DFT results

- Ba$_2$Ca$_4$Sr$_3$Mg$_3$ (C2/m): optB86b-vdW (remark: doubtful: it includes the strain energy of another functional's geometry) alloy formation enthalpy from the P4/mmm parent compounds Ba$_2$SrMg and Ca$_2$SrMg 5.538 meV atom⁻¹